cubic zirconium carbide (ZrC) (Fm3̄m), vacancy-mediated migration of copper, on Zr's site, paired with a vacancy of Zr | RPBE on r2SCAN geometries (remark: not checked against measurements) | solute–vacancy binding enthalpy at 0 K (positive when the pair is bound): 3.38 eV
MoC (P-6m2), Co migration by the vacancy mechanism, on Mo's site, paired with a vacancy of Mo | PBEsol on r2SCAN geometries (remark: not checked against measurements) | solute–vacancy binding enthalpy at 0 K (positive when the pair is bound): 0.18 eV